1. O vacancy decorated with 2 F atoms near the (001) interface of monoclinic HfO₂ on amorphous SiO₂, 2.5 Å into the monoclinic HfO2 from interface 1: DFT (r2SCAN) (remark: one site in one model; shallow levels aren't counted) lowest-energy charge state with the Fermi level at the valence-band maximum of monoclinic HfO₂ 1 e, lowest-formation-energy charge state for EF at the conduction band edge of m-HfO₂ 0.00 e